PtAgCu2 [P2/m] by PET-OMat-S (machine-learned potential) (remark: without LO-TO splitting) → maximum zone-center phonon frequency (no LO-TO splitting) 228 cm-1
InGa4PAs4 [R3m] by r²SCAN (remark: without LO-TO splitting) → maximum zone-center phonon frequency (no LO-TO splitting) 362 cm-1